Simulation summary

PBEsol predicts that CuAgCl2 in P-4m2 has a c13 of 50.30 GPa, a c33 of 67.20 GPa, a c44 of 4.07 GPa, a ν_VRH of 0.453, a longitudinal wave velocity of the polycrystalline aggregate of 3.377 km s⁻¹ and a shear sound speed (polycrystalline) of 0.986 km s⁻¹.
PBEsol gives FeZnSn2O6 in R3 a c13 of 108.1 GPa, a c33 of 205.7 GPa, a c44 of 33.57 GPa, a largest local magnetic moment (spin contribution) of 3.521 μB, a ν_VRH of 0.369 and a longitudinal wave velocity of the polycrystalline aggregate of 5.875 km s⁻¹.
PBEsol predicts that Zr2SiN in R-3m has a c13 of 144.3 GPa, a c33 of 236.8 GPa, a c44 of 57.73 GPa, a ν_VRH of 0.361, a longitudinal wave velocity of the polycrystalline aggregate of 6.210 km s⁻¹ and a shear sound speed (polycrystalline) of 2.898 km s⁻¹.
PBEsol predicts that Na2InScS4 in P-3m1 has a c13 of 24.75 GPa, a c33 of 92.14 GPa, a c44 of 17.75 GPa, a ν_VRH of 0.276, a longitudinal wave velocity of the polycrystalline aggregate of 5.173 km s⁻¹ and a shear sound speed (polycrystalline) of 2.879 km s⁻¹.